Simulation summary

Formula  Symmetry  Method  400–700 nm absorption cross section per volume of a sphere in water in the small-particle limit [μm²/μm³]  700–1350 nm absorption cross section per volume of a sphere in water in the small-particle limit [μm²/μm³]
MoNiPd4  P2/m  DFT (r2SCAN)  10  2.7